Calculated properties

Q: What does ωB97X-D3(BJ) give for gaseous Ti(SH)⁺ (triplet, cation of: (sulfanyl)titanium)?
A: The Ti–S distance is 2.252 Å.